Computed values

Q: What does ωB97M-V/SMD//B3LYP-D4 give for the aqueous oxidation of the Ga-Sb bond of Ga(OH)2(H2O)-SbH2 (a cluster model of GaSb) by Br2 (3 further explicit waters, etchant at 1 mol/L, multistep oxidation) (remark: this method missed its lab check; includes the metal's uptake of water; the metal may hold too few waters)?
A: The Gibbs energy of the first intermediate relative to the separated reactants (with the bond whole and no new group other than water on the metal after the oxidant has split, 25 °C) is -169.9 kJ/mol, the Gibbs energy of the second intermediate relative to the separated reactants (with the bond whole and no new group other than water on the metal after the oxidant has split, 25 °C) is -198.3 kJ/mol and the Gibbs energy of the product complex relative to the separated reactants (25 °C) is -270.1 kJ/mol.

Task: estimate the HSE06 on r2SCAN geometries result for an In atom (bonded to 5 O; to 6 O without the defect; 2.28 Å from the defect) at an O vacancy (charge +2; the missing O was bonded to 1 In and 2 Ga; nearest metals In at 2.3 Å, Ga at 2.5 Å, Ga at 2.9 Å, Ga at 3.1 Å and Ga at 3.3 Å) in amorphous In-Ga oxide (In:Ga = 1:5) (remark: such values missed their lab check, which had only other elements; a learned potential made the glass; includes a lasting rearrangement of the glass).
Answer: quadrupole coupling C_Q of ¹¹⁵In -203 MHz

Q: What does r2SCAN on HSE06 geometries give for Cr on the Mg site (CrMg) in rock-salt MgO (charge +1, spin 3/2, about Oh symmetry, nucleus: Cr with 6 O at 2.02 Å, part of the defect and with the most spin) (remark: not checked against measurements)?
A: The quadrupole coupling eQVzz/h of ⁵³Cr is 0.00 MHz.

Task: estimate the HSE06 on r2SCAN geometries result for a Ga atom (bonded to 4 O; 3.75 Å from the defect) at an O vacancy (charge +2; the missing O was bonded to 2 Ga and 1 Zn; nearest metals Zn at 2.4 Å, Ga at 2.5 Å, Ga at 2.8 Å, Ga at 2.9 Å and Zn at 3.3 Å) in amorphous Ga-Zn-O with Ga:Zn = 2:1 (remark: such values missed their lab check; a learned potential made the glass).
Answer: quadrupole coupling C_Q of ⁷¹Ga 15.3 MHz

Q: What does r2SCAN+rVV10 on rev-vdW-DF2 geometries give for an ordered monolayer of the amine C6H7N (R-NH2 → RNH2*, R = phenyl) on clean rhodium (111) surface (remark: not checked against measurements; a small difference, which magnifies errors; at one density or more, not every molecule is bonded to the surface)?
A: The reaction energy per added molecule (on going from 4.02 to 4.60 per nm², negative if favourable) is -0.6 eV.

Q: What does HISS give for Lu on Hf's site next to Lu on Hf's site in monoclinic HfO2 in P21/c (net spin 1 μB at charge -1 and 0 μB at charge -2, in a metastable form at charge -2) (remark: one charge is never the lowest (negative U); the pair isn't bound at some charges; such values missed their lab check)?
A: The emission width at 0 K (electron capture at charge -1) is 0.54 eV.

Task: estimate the PBEsol on HSE06 geometries result for the P-O pair (P$_{\mathrm{Ge}}$–O$_{\mathrm{i}}$) in zinc-blende SiGe in F$\bar{4}$3m (an ordered alloy, charge 0, spin 1/2, about Cs symmetry, nucleus: Si with 4 Ge at 2.40 to 2.41 Å, 5.99 Å from the atom with the most spin, mean of 2 alike) (remark: this charge is never the stable one; probably depends on the cell's size; sensitive to the k-mesh).
Answer: net spin on the atom (in its Voronoi cell) 0.013 electrons

Task: estimate the GGA-PBEsol result for Ti_1 on Al(110) (remark: the same calculation in r2SCAN+rVV10 missed its lab check on metal adatoms; the adatom is metastable, as it's lower once it enters or rearranges the surface).
Answer: adsorption energy from the free atom (negative if bound) -4.943 eV